Simulation summary

When BN in R3m is calculated with a calculation of effective masses (r2SCAN on HSE06's structure, without spin-orbit coupling), the magnitude of the exchange splitting of the conduction band edge is 0.00 eV, the energy separation to the next conduction band at the CBM is 1.59 eV, the smallest energy separation to the next band among states near the valence band maximum is 0.00 eV, the hole effective mass in the lightest direction is 0.73 m_0, the hole effective mass in the heaviest direction is 1.30 m_0 and the magnitude of the exchange splitting of the valence band edge is 0.00 eV.

We ran a calculation of effective masses (r2SCAN on HSE06's structure, without spin-orbit coupling) on LiZn₂BS₄ in I4̄ and found that its magnitude of the exchange splitting of the conduction band edge is 0.00 eV, its energy separation to the next conduction band at the CBM is 0.05 eV, its smallest energy separation to the next band among states near the valence band maximum is 0.00 eV, its hole effective mass in the lightest direction is 0.86 m_0, its hole effective mass in the heaviest direction is 0.95 m_0 and its magnitude of the exchange splitting of the valence band edge is 0.00 eV.

When β-CuSCN in R3m is calculated with a calculation of effective masses (r2SCAN on HSE06's structure, without spin-orbit coupling), the magnitude of the exchange splitting of the conduction band edge is 0.00 eV, the energy separation to the next conduction band at the CBM is 0.79 eV, the smallest energy separation to the next band among states near the valence band maximum is 0.00 eV, the hole effective mass in the lightest direction is 0.92 m_0, the hole effective mass in the heaviest direction is 1.01 m_0 and the magnitude of the exchange splitting of the valence band edge is 0.00 eV.

When 2H-YCuO₂ in P6₃/mmc is calculated with r²SCAN, the magnitude of the exchange splitting of the conduction band edge is 0.00 eV, the energy separation to the next conduction band at the CBM is 0.79 eV, the smallest energy separation to the next band among states near the valence band maximum is 0.00 eV, the hole effective mass in the lightest direction is 2.62 m_0, the hole effective mass in the heaviest direction is 11.94 m_0 and the magnitude of the exchange splitting of the valence band edge is 0.00 eV.

We ran a calculation of effective masses (r2SCAN on HSE06's structure, without spin-orbit coupling) on chalcopyrite BeSiN₂ in I4̄2d and found that its magnitude of the exchange splitting of the conduction band edge is 0.00 eV, its energy separation to the next conduction band at the CBM is 2.78 eV, its smallest energy separation to the next band among states near the valence band maximum is 0.00 eV, its hole effective mass in the lightest direction is 1.09 m_0, its hole effective mass in the heaviest direction is 1.11 m_0 and its magnitude of the exchange splitting of the valence band edge is 0.00 eV.

We ran a calculation of effective masses (r2SCAN on HSE06's structure, without spin-orbit coupling) on Si11C13 in P63cm and found that its magnitude of the exchange splitting of the conduction band edge is 0.00 eV, its energy separation to the next conduction band at the CBM is 0.26 eV, its smallest energy separation to the next band among states near the valence band maximum is 0.00 eV, its hole effective mass in the lightest direction is 1.07 m_0, its hole effective mass in the heaviest direction is 1.39 m_0 and its magnitude of the exchange splitting of the valence band edge is 0.00 eV.

When CaSb₂O₄ in P4₂/mbc is calculated with a calculation of effective masses (r2SCAN on HSE06's structure, without spin-orbit coupling), the magnitude of the exchange splitting of the conduction band edge is 0.00 eV, the energy separation to the next conduction band at the CBM is 0.40 eV, the smallest energy separation to the next band among states near the valence band maximum is 0.00 eV, the hole effective mass in the lightest direction is 1.35 m_0, the hole effective mass in the heaviest direction is 2.01 m_0 and the magnitude of the exchange splitting of the valence band edge is 0.00 eV.

When LiGaAl₂O₂N₂ in Pmc2₁ is calculated with a calculation of effective masses (r2SCAN on HSE06's structure, without spin-orbit coupling), the magnitude of the exchange splitting of the conduction band edge is 0.00 eV, the energy separation to the next conduction band at the CBM is 2.07 eV, the smallest energy separation to the next band among states near the valence band maximum is 0.13 eV, the hole effective mass in the lightest direction is 0.41 m_0, the magnitude of the exchange splitting of the valence band edge is 0.00 eV and the splitting between the top two valence bands at the VBM is 0.20 eV.

We ran r²SCAN on Sr₄Nd₄Ga₃AlO₁₆ in P1 and found that its magnitude of the exchange splitting of the conduction band edge is 0.00 eV, its energy separation to the next conduction band at the CBM is 0.53 eV, its smallest energy separation to the next band among states near the valence band maximum is 0.00 eV, its hole effective mass in the lightest direction is 0.97 m_0, its magnitude of the exchange splitting of the valence band edge is 0.00 eV and its splitting between the top two valence bands at the VBM is 0.05 eV.

We ran r²SCAN on KGaO₂ in I4̄2d and found that its magnitude of the exchange splitting of the conduction band edge is 0.00 eV, its energy separation to the next conduction band at the CBM is 3.77 eV, its smallest energy separation to the next band among states near the valence band maximum is 0.13 eV, its hole effective mass in the lightest direction is 2.61 m_0, its hole effective mass in the heaviest direction is 5.82 m_0 and its magnitude of the exchange splitting of the valence band edge is 0.00 eV.

We ran a calculation of effective masses (r2SCAN on HSE06's structure, without spin-orbit coupling) on MgBe₃S₄ in P6₃mc and found that its magnitude of the exchange splitting of the conduction band edge is 0.00 eV, its energy separation to the next conduction band at the CBM is 1.47 eV, its smallest energy separation to the next band among states near the valence band maximum is 0.00 eV, its hole effective mass in the lightest direction is 1.31 m_0, its hole effective mass in the heaviest direction is 1.83 m_0 and its magnitude of the exchange splitting of the valence band edge is 0.00 eV.

We ran a calculation of effective masses (r2SCAN on HSE06's structure, without spin-orbit coupling) on β-BiAsO₄ and found that its magnitude of the exchange splitting of the conduction band edge is 0.00 eV, its energy separation to the next conduction band at the CBM is 1.45 eV, its smallest energy separation to the next band among states near the valence band maximum is 0.25 eV, its hole effective mass in the lightest direction is 1.17 m_0, its hole effective mass in the heaviest direction is 1.51 m_0 and its magnitude of the exchange splitting of the valence band edge is 0.00 eV.

When K6Ta4O13 in P4/mmm is calculated with a calculation of effective masses (r2SCAN on HSE06's structure, without spin-orbit coupling), the magnitude of the exchange splitting of the conduction band edge is 0.00 eV, the energy separation to the next conduction band at the CBM is 2.02 eV, the smallest energy separation to the next band among states near the valence band maximum is 0.00 eV, the hole effective mass in the lightest direction is 1.44 m_0, the magnitude of the exchange splitting of the valence band edge is 0.00 eV and the splitting between the top two valence bands at the VBM is 0.02 eV.

We ran a calculation of effective masses (r2SCAN on HSE06's structure, without spin-orbit coupling) on Si₃C₂N₆ in R3̄c and found that its magnitude of the exchange splitting of the conduction band edge is 0.00 eV, its energy separation to the next conduction band at the CBM is 0.02 eV, its smallest energy separation to the next band among states near the valence band maximum is 1.28 eV, its hole effective mass in the lightest direction is 0.91 m_0, its hole effective mass in the heaviest direction is 2.75 m_0 and its magnitude of the exchange splitting of the valence band edge is 0.00 eV.